DFT results

According to DFT-HSE06, a nearest-neighbor Cu_i–Si_Hf pair in m-HfO2 (charge +2, spin 1/2, about C1 symmetry, nucleus: Hf with 7 O at 2.04 to 2.26 Å, 3.97 Å from the atom with the most spin) has a Voronoi spin population of the atom of 0.003 electrons and a d-orbital spin population in the atom's PAW sphere of 0.002 electrons.